amorphous InGaZnO4 of low density (5.24 g/cm³), Ga atom (with a share of the trapped electrons; neighbours O at 1.81 and 1.94 Å; H at 1.82 Å; nearest metal In at 2.61 Å; 1.72 Å from the defect) at an O vacancy holding one H (charge -1; as H on metal; the missing O was bonded to 2 Ga and 1 Zn; nearest metals Ga at 1.7 Å, Ga at 1.8 Å, Zn at 3.1 Å, Zn at 3.3 Å and In at 3.4 Å) | DFT-r2SCAN (remark: such values missed their lab check; a learned potential made the glass; metals trap two of the electrons, and in HSE06 such forms are almost never as stable as charge +1) | ⁷¹Ga quadrupole coupling constant (C_Q) -32.9 MHz | η (EFG) 0.82
dissociative electron attachment to gas-phase HfI4 yielding I⁻ and HfI3 | CCSD(T)//ωB97X-D3(BJ) (remark: not checked against measurements) | 0 K thermochemical limit for the reaction 0.72 eV
NH2/NH-terminated amorphous Si3N4 (4.3 NH2/nm², 4.3 NH/nm²), tricarbonyl(trimethylenemethane)ruthenium adsorbed on a full inhibitor layer of CF3COOH (bound by CF3COOH + NH2* → C2O2F3* + NH3; 3.4 per nm²), less one molecule per cell,, at a gas pressure of 10 Pa, in a 1.16 nm² simulation cell | transition-state theory on r2SCAN+rVV10 (remark: not checked against measurements; one patch of a glass that a learned potential made; the slab has a lower form; with estimated vibrations) | common logarithm of the fraction of sites occupied by the intact molecule at equilibrium at 250 °C, disregarding reactions -7.0
gas-phase reaction SiH3CH3 → SiHCH3 + H2 | rev-vdW-DF2//PBE0-D3(BJ) (remark: not checked against measurements) | reaction enthalpy at 298 K 223.7 kJ mol⁻¹
solid Zr(C9H20N3)2Cl2 (C9H20N3 has SMILES CCN=C([N-]C(C)(C)C)N(C)C), molecular crystal in P21/c with Z = 4 in the primitive cell, ordered approximant of a disordered structure | rev-vdW-DF2 | ρ 1.381 g/cm^3 | lattice parameter along the unique axis 12.037 angstrom
amorphous HfO2 with 6.7 OH/nm², diethyl sulfide adsorbed, in-plane cell area 1.19 nm² | transition-state theory on HSE06-D3(BJ)//r2SCAN+rVV10 (remark: not checked against measurements; one patch of a glass that a learned potential made) | Arrhenius activation energy for molecular desorption (250 °C) 1.25 eV | log10 k_des (k_des in s⁻¹) for desorption of the intact molecule at 150 °C 1.9 | log10 k_des (k_des in s⁻¹) for desorption of the intact molecule at 250 °C 4.8 | log10 k_des (k_des in s⁻¹) for desorption of the intact molecule at 350 °C 6.7 | log10 k_des (k_des in s⁻¹) for desorption of the intact molecule at 450 °C 8.1
reaction Ti(N(CH3)2)2Cl2(g) + 7 AlH3(N(CH3)3)(g) → Al3Ti(s) + 2 AlH2(N(CH3)2)(g) + 2 AlH2Cl(g) + 7 N(CH3)3(g) + 13/2 H2(g) | ωB97M(2) with measured sublimation enthalpies and rev-vdW-DF2's formation energy of the solid (remark: the same calculation in ωB97M-V missed its lab check) | ΔH_298K for the reaction 3.02 eV
BPSG oxide with atomic ratios B/Si = 3/14 and P/Si = 2/14 (simulation cell Si28B6P4O75), one He atom, deepest energy well in a single cell, centered 2.97 Å from the closest atom of the undisturbed matrix, with a closest contact of 2.97 Å between He and O | rev-vdW-DF2 on r2SCAN+rVV10 geometries (remark: not checked against measurements; the glass is a bond-switching model) | solution energy (relative to the free gas, negative if bound) -0.06 eV
Cl-elimination step cyclo[C(CH2CH3)(SiCl2)CHCHCHCH]* → cyclo[C(CH2CH3)(SiCl)CHCHCHCH]* + Cl* on a NiSi(111) slab with Ni/Si termination | harmonic transition-state theory on RPBE//rev-vdW-DF2 (remark: the surface itself rearranges; the saddle has no imaginary mode on a rigid slab; the barrier may be too low, as DFT didn't follow the whole path) | log10 of the reverse rate constant in s⁻¹ at 300 °C, per site at unit coverages 5.8
6-atom Mo cluster on the bare TiN(100) surface, minimum-energy surface-parallel geometry | r2SCAN+rVV10 | shortest Mo-Mo bond length in the cluster 2.32 angstrom | shortest interatomic distance to N in the surface 2.00 angstrom | net atomic charge summed over the cluster, Bader method 0.38 e | total Hirshfeld spin moment of the cluster 3.2 μB | metal–support adhesion energy of the whole cluster, with the free cluster held in its adsorbed shape (positive if bound) 12.99 eV
an isolated pair of neutral Ti and Ag atoms, lowest electronic state found, relative to the separate atoms | scalar-relativistic LDA (remark: not checked against measurements) | interatomic potential energy U(r) at r = 1.2 Å 48.74 eV | interatomic potential energy U(r) at r = 1.3 Å 30.60 eV | interatomic potential energy U(r) at r = 1.4 Å 18.89 eV | interatomic potential energy U(r) at r = 1.5 Å 11.41 eV | interatomic potential energy U(r) at r = 1.6 Å 6.638 eV | interatomic potential energy U(r) at r = 1.8 Å 1.433 eV
a-In–Ga–Zn–O with cation ratio In:Ga:Zn = 2:1:1, O atom (bonded to 1 In and 2 Ga; 2.33 Å from the defect) at an O vacancy holding one H (charge -1; as H on metal; the missing O was bonded to 3 In and 1 Ga; nearest metals In at 1.8 Å, In at 2.4 Å, Ga at 2.6 Å, In at 3.5 Å and In at 3.6 Å) | HSE06 on r2SCAN geometries (remark: such values missed their lab check; a learned potential made the glass; it may ionize in a larger cell; metals trap two of the electrons, and in HSE06 such forms are almost never as stable as charge +1; includes a lasting rearrangement of the glass) | C_Q (e²qQ/h) of ¹⁷O 3.48 MHz
aqueous cleavage of the Si-O bond of SiF3-OSO2OH (a cluster model of SiO2 in sulfuric acid) by acid hydrolysis with H3O⁺, 1 M etchant, 3 more waters treated explicitly, associative channel | LC-ωPBE-D3(BJ)/SMD//B3LYP-D4 (remark: this method missed its lab check; probably too high, as the hydronium must stay beside the bond) | G(TS4) − G(separated reactants) for Si-O cleavage at 25 °C 12.0 kJ mol⁻¹ | Gibbs free energy of the product complex relative to the separated reactants at 25 °C -4.3 kJ mol⁻¹
H on O's site in a stack of amorphous Al2O3 between TiN(001) electrodes with 5.2 more O per nm², interface 1, 1.8 Å from the electrode's outermost plane, site bonded to 2 Al and 1 Ti, 8.6×10¹³ /cm² | DFT-PBEsol (remark: one site in one model) | number of electrons transferred from the defect to the electrode (Bader) 0.40 | QTAIM atomic charge of H -0.70 e
RuH(PF2)2(PF3)2* dissociation into RuH(PF2)2(PF3)* and PF3* on Ru(0001) | r2SCAN+rVV10//rev-vdW-DF2 (remark: the same calculation in rev-vdW-DF2 missed its lab check; a bond is so stretched that an adsorbate may be little more than its pieces; the barrier may be far too high, as the path may not begin at the reactant's lowest pose; the path may not begin at the reactant's pose) | activation barrier relative to the adsorbed reactant 0.51 eV
reaction SnCl2(OH2)⁺(g) → SnCl(OH2)(g) + Cl⁺(g) | ωB97M-V//ωB97X-D3(BJ) (remark: not checked against measurements) | 0 K dissociation energy 8.03 eV
electron-impact production of Br⁺ from gaseous AsBr with neutral As and 2 free electrons in the final state | PBE0-D3(BJ)//ωB97X-D3(BJ) (remark: not checked against measurements) | 0 K thermochemical limit for the reaction 14.49 eV
wurtzite AlN with B on 4.17% of the cation sites, (0001) film at +3% biaxial strain, one quasi-random Al46B2N48 cell | DFT (LDA) (remark: not checked against measurements) | longitudinal acoustic velocity along c (open circuit) 10.32 km/s
SiBr4 + HCl → SiBr3Cl + HBr (gas-phase protonolysis) | transition-state theory with Eckart tunneling on PW6B95-D3(BJ)//ωB97X-D3(BJ) (remark: the same calculation in ωB97M-V missed its lab check on rates) | common logarithm of the high-pressure limiting rate coefficient in cm³ molecule⁻¹ s⁻¹ at 100 °C -35.0 | common logarithm of the high-pressure limiting rate coefficient in cm³ molecule⁻¹ s⁻¹ at 200 °C -30.2 | common logarithm of the high-pressure limiting rate coefficient in cm³ molecule⁻¹ s⁻¹ at 300 °C -27.1 | common logarithm of the high-pressure limiting rate coefficient in cm³ molecule⁻¹ s⁻¹ at 400 °C -24.9
two-atom system of uncharged Fe and Co in free space, lowest electronic state found, unrestricted calculation | scalar-relativistic r2SCAN | net number of unpaired spins at a separation of 0.25 Å 3 | net number of unpaired spins at a separation of 0.3 Å 3 | net number of unpaired spins at a separation of 0.35 Å 3 | net number of unpaired spins at a separation of 0.4 Å 3 | net number of unpaired spins at a separation of 0.45 Å 1 | net number of unpaired spins at a separation of 0.5 Å 3
a-In–Ga–Zn–O with cation ratio In:Ga:Zn = 4:1:1, O atom (bonded to 4 In; 3.12 Å from the defect) at an O vacancy holding one H (charge -1; as H on metal; the missing O was bonded to 2 In and 1 Ga; nearest metals In at 1.7 Å, In at 1.8 Å, In at 2.1 Å, In at 3.0 Å and In at 3.6 Å) | LAK on r2SCAN geometries (remark: such values missed their lab check; a learned potential made the glass; it may ionize in a larger cell; metals trap two of the electrons, and in HSE06 such forms are almost never as stable as charge +1) | C_Q (e²qQ/h) of ¹⁷O -2.98 MHz
a-In–Ga–Zn–O with cation ratio In:Ga:Zn = 1:1:2, O atom (bonded to 1 In and 3 Zn at 1.97 to 2.11 Å), pristine structure from quench run 3 | r2SCAN with semicore states (remark: such values missed their lab check; a learned potential made the glass) | C_Q (e²qQ/h) of ¹⁷O 3.19 MHz
reaction in water with NH3 and Si(OH)3(OAl(OH)2(H2O)) as reactants and Si(OH)4 and Al(OH)2(NH2)(H2O) as products, 1 M undissociated species in pure water, implicit solvent only | ωB97M-V/SMD//B3LYP-D4 (remark: checked against only a few measurements) | Gibbs free energy of reaction at 25 °C -9.0 kJ mol⁻¹ | electronic reaction energy ΔE 0.2 kJ mol⁻¹
polar orthorhombic (Pca21) HfO2 with Sc on 6.25% of the cation sites and W on 3.12% of the cation sites, zero stress, single Hf29Sc2WO64 SQS, single domain, axis 1 ∥ long axis, axis 3 ∥ P (fluorite reference) | DFT-PBEsol (remark: not checked against measurements) | C44 89 GPa | C55 88 GPa | C66 128 GPa